First-principles data

SrPdPt2O6 in Cmmm, +3% biaxial strain in the (100) plane / SOGGA / volume 13 Å³/atom
tetragonal AgAcOSe in No. 129 / r2SCAN / volume 21 Å³/atom